Simulation summary

Compound, Space group, Method, Result, observed
Ba5Rh6O18, Im-3, r2SCAN meta-GGA, volumetric mass density 6.37 g/cm3; energy relative to competing phases 156 meV atom⁻¹; cohesive energy 4.79 eV per atom; total density of states (TDOS) at EF 0.14 per eV per atom, -
CsAgCu2Cl4, I222, r2SCAN+rVV10, volumetric mass density 3.85 g/cm3; energy relative to competing phases 60 meV atom⁻¹; cohesive energy 3.22 eV per atom, -
Ag5Au4Sn, P-1, r2SCAN meta-GGA, volumetric mass density 13.38 g/cm3; cohesive energy 3.16 eV per atom; total density of states (TDOS) at EF 0.28 per eV per atom, -
ZrTi2N2, P-3m1, r2SCAN meta-GGA, volumetric mass density 5.73 g/cm3; energy relative to competing phases 131 meV atom⁻¹; cohesive energy 6.47 eV per atom; total density of states (TDOS) at EF 0.68 per eV per atom, -
Mg2CdSeS2, Cmc21, r2SCAN+rVV10, volumetric mass density 3.45 g/cm3; energy relative to competing phases 59 meV atom⁻¹; cohesive energy 3.62 eV per atom, -
scheelite-type calcium tungsten oxide, -, r2SCAN+rVV10, volumetric mass density 6.24 g/cm3; energy relative to competing phases -130 meV atom⁻¹; cohesive energy 6.56 eV per atom, "density = 6.06 g/cm³ (scheelite, 298 K)"
K3Cu3P2, R-3m, r2SCAN+rVV10, volumetric mass density 3.40 g/cm3; energy relative to competing phases -40 meV atom⁻¹; cohesive energy 3.18 eV per atom, -
Zr6ON, P-31c, r2SCAN meta-GGA, volumetric mass density 6.60 g/cm3; energy relative to competing phases 26 meV atom⁻¹; cohesive energy 6.48 eV per atom; total density of states (TDOS) at EF 0.51 per eV per atom, -
LiGaPo2, I-42d, r2SCAN+rVV10, volumetric mass density 6.34 g/cm3; energy relative to competing phases 18 meV atom⁻¹; cohesive energy 2.87 eV per atom, -
Y6WO12, R-3, r2SCAN meta-GGA, volumetric mass density 5.88 g/cm3; energy relative to competing phases -9 meV atom⁻¹; cohesive energy 7.13 eV per atom, Y6WO12 (Fm-3m): density = 6000 kg/m³
Li2TiAs2, P-3m1, r2SCAN+rVV10, volumetric mass density 4.16 g/cm3; energy relative to competing phases 36 meV atom⁻¹; cohesive energy 3.69 eV per atom; total density of states (TDOS) at EF 0.18 per eV per atom, -
θ-Fe4Al13, -, r2SCAN meta-GGA, volumetric mass density 3.98 g/cm3; energy relative to competing phases -10 meV atom⁻¹; cohesive energy 4.07 eV per atom; total density of states (TDOS) at EF 0.21 per eV per atom, "density = 3.847 g/cm³ (monoclinic, single crystal)"